DFT results

formula; symmetry; case; functional; calculated energy band gap [eV]
tetragonal Sn₃CdO₄; I4mm, No. 107; at 4 GPa; HSE06+D3; 0.65
orthorhombic TaTiVGe₃; Imm2, No. 44; at 15 GPa; DFT-PBEsol; 0.00
Mo2Re2S3Te5; P3m1; at 1 GPa; DFT-HSE06; 0.00
monoclinic C₁₀H₁₈; P2₁/c, No. 14; at 0.5 GPa; DFT (LDA); 5.80
trigonal CuNi₂Rh₃; P3m1, No. 156; -; TM; 0.00
Al5Ga3N4As4; Cm; -; TASK; 0.00
tetragonal RhNb₈; I4/mmm, No. 139; -; DFT-HSE06; 0.00
Mg2Zn2TeS3; Cm; -; DFT-HSE06; 2.50
β-MoSi2; P6222; -; M06-SX; 0.75
trigonal ZrHf₂Se₃Te₃; P3m1, No. 156; -; DFT-HSE06; 0.00
monoclinic ZnCd₃Mg₂O₆; P2/m, No. 10; uniaxial strain ε = -0.5% along [010]; PBE0@PBE; 2.23
cubic Li₄HF₃; Pm3̄m, No. 221; uniaxial strain ε = +1.5% along [111]; DFT-HSE06; 8.55